First-principles data

- Sb2O3 (Fd-3m): r2SCAN+rVV10 average electron effective mass 0.61 m₀
- C₁₄H₁₄N₂O₄Zn (P-1, triclinic): r2SCAN+rVV10 average electron effective mass 5.80 m₀
- RbKPbS₂ (C2/m, monoclinic): r2SCAN+rVV10 average electron effective mass 0.59 m₀
- C₄H₆CdClN₃O₃S (P-1, triclinic): r2SCAN+rVV10 average electron effective mass 3.10 m₀
- Rb₂TlMo₃F₁₂ (C2/m, monoclinic): r2SCAN+U average electron effective mass 1.60 m₀
- C₁₂H₈Br₂S (Pc, monoclinic): r2SCAN+rVV10 average electron effective mass 6.30 m₀
- LiSrB₃S₆ (Cc, monoclinic): DFT (r2SCAN) average electron effective mass 4.00 m₀
- Cs6ZnFeO5 (Cm): r2SCAN+U+rVV10 average electron effective mass 0.48 m₀
- CuCo2O4 (I41/amd): r2SCAN+U average electron effective mass 4.30 m₀
- Ac₄N₂Te₂Se (C2/m, monoclinic): r2SCAN+rVV10 average electron effective mass 0.80 m₀
- NaMg2V3O10 (P-1): DFT (r2SCAN) average electron effective mass 45.00 m₀
- scheelite-type hafnium(IV) silicate (I4₁/a, tetragonal): DFT (r2SCAN) average electron effective mass 5.30 m₀
- NaCeP₂O₇ (Pnma, orthorhombic): r2SCAN+U average electron effective mass 27.00 m₀
- Tl₂Bi₂USe₆ (C2/m, monoclinic): r2SCAN+rVV10 average electron effective mass 8.50 m₀
- K₂Hf(PO₄)₂ (P-3, trigonal): DFT (r2SCAN) average electron effective mass 0.65 m₀
- LuTiO3Br (C2/m): DFT (r2SCAN) average electron effective mass 7.00 m₀